DFT results

RbCl3 (space group Pnma, No. 62) was studied in r2SCAN+rVV10, where its hole effective mass along the a axis equals 2.2 m₀, its m*h,∥c equals 6.7 m₀ and its effective hole mass parallel to b equals 14 m₀.

ErCoC6N6 (space group P6_3/mmc, No. 194) was studied in r²SCAN, where its hole effective mass in the ab plane equals 9.2 m₀ and its m*h,∥c equals 2.2 m₀.

Within r²SCAN, ScO3H3 (space group R-3, No. 148) is found to have a hole effective mass in the ab plane of 6.1 m₀ and a m*h,∥c of 9.1 m₀.

K5Rb2O2I3 (space group I4/mmm, No. 139) was studied in r2SCAN+rVV10, where its hole effective mass in the ab plane equals 1.5 m₀.

Within r2SCAN+rVV10, Pu2PaRb2Se6 (space group C2/m, No. 12) is found to have a hole effective mass along the a axis of 20 m₀.

TlLi2SbBr6 (space group R-3, No. 148) was studied in r2SCAN+rVV10, where its hole effective mass in the ab plane equals 0.73 m₀ and its m*h,∥c equals 0.49 m₀.

Within r2SCAN+U+rVV10, MnSrLi2Br6 (space group R3, No. 146) is found to have a hole effective mass in the ab plane of 5.5 m₀ and a m*h,∥c of 7.0 m₀.

C2H2BClF3N (space group P-1, No. 2) was studied in r2SCAN+rVV10, where its hole effective mass along the a axis equals 3.8 m₀ and its hole mass 15° off [011] equals 47 m₀.

Within r2SCAN+U+rVV10, CrRbCl3 (space group P-1, No. 2) is found to have a hole mass 10° off [01−1] of 13 m₀.

Tl2USb2S6 (space group P-1) was studied in r2SCAN+rVV10, where its hole mass 26° off [1−10] equals 11 m₀ and its hole mass 20° off [01−1] equals 44 m₀.

PaCs3S8 (space group I-42m, No. 121) was studied in r2SCAN+rVV10, where its hole effective mass in the ab plane equals 1.6 m₀ and its m*h,∥c equals 3.3 m₀.

TiGa2F8 (space group C2/m, No. 12) was studied in r2SCAN+U, where its effective hole mass parallel to b equals 0.80 m₀, its hole effective mass mh* at 26° from the (001) normal equals 2.3 m₀ and its hole mass 5° off [10−1] equals 3.2 m₀.